Simulation summary

- Pb5SnS4Se2 [C2/m], -3% uniaxial strain along [010]: PBE length of lattice vector a 22.38 angstrom, b-axis lattice constant 4.153 angstrom, unit-cell parameter c 7.463 angstrom, D_calc 7.280 g cm⁻³, mean nearest-neighbor separation 2.987 angstrom, minimum first-shell coordination distance d_min of Pb 2.980 angstrom